{"compound": "H-passivated Si(110) with a single H bonded to every outermost Si atom", "system": "reaction Si-H* + Si2H6 → Si-SiH3* + SiH4, 1.25 nm² cell", "method": "optB88-vdW//r2SCAN+rVV10", "remark": "not checked against measurements", "energy change of reaction from isolated reactants to adsorbed products [eV]": -0.48, "reaction energy to the fully separated products, referenced to the separated reactants [eV]": -0.25, "energy cost of desorbing the volatile by-product [eV]": 0.23}